Computed values

AM05+SOC run on AuCuSn2 [P-3m1], +2.4% uniaxial strain along [0001] finished: electronic density of states near the Fermi level (within about 0.2 eV) = 0.325 states/eV per atom, average v_F = 11.13 10⁵ m/s
GGA-PBE run on H6 Zn1 Zr1 [R-3m] (remark: doubtful) finished: electronic density of states near the Fermi level (within about 0.2 eV) = 0.057 states/eV per atom